First-principles data

At the PBE0-D3(BJ)//ωB97X-D3(BJ) level, the dissociation of RuS₃ into RuS₂ and S in the gas phase (remark: not checked against measurements; a ground state's spin is unsure) shows a BDE at 0 K of 3.83 eV.
At the transition-state theory on r2SCAN+rVV10 level, the reaction SiH4(g) → SiH3* + H* (dissociative adsorption; SiH3 goes to the Ge rest atom and H to the Ge adatom) at an adatom and the nearest rest atom (bare Ge and bare Ge) on adatom-reconstructed clean Ge(111)-2×2 (1.66 nm² cell) (remark: this method missed its lab check on barriers) shows a log10 of the rate in s⁻¹ per unoccupied site for gas-phase reactant at 1 Torr crossing the barrier at 300 °C of -2.6, a log10 of the rate in s⁻¹ per unoccupied site for gas-phase reactant at 1 Torr crossing the barrier at 400 °C of -1.9, a log10 of the rate in s⁻¹ per unoccupied site for gas-phase reactant at 1 Torr crossing the barrier at 500 °C of -1.3, a log10 of the rate coefficient in s⁻¹ for crossing the barrier out of the adsorbed state at 300 °C of 3.8, a log10 of the rate coefficient in s⁻¹ for crossing the barrier out of the adsorbed state at 400 °C of 4.7 and a log10 of the rate coefficient in s⁻¹ for crossing the barrier out of the adsorbed state at 500 °C of 5.4.
At the rev-vdW-DF2 level, the (111) surface of Al3Sc (Pm-3m) (remark: not checked against measurements) shows a γ_surf of 1.4 J m-2.
At the RPBE//rev-vdW-DF2 level, the surface reaction CH₃C(CH)C(CH₂)CH₃* + O* ⟶ CH₃C(CH)C(CH)CH₃* + OH* on the Ru(10-11) slab shows a barrier height from the separately adsorbed reactants of 1.26 eV.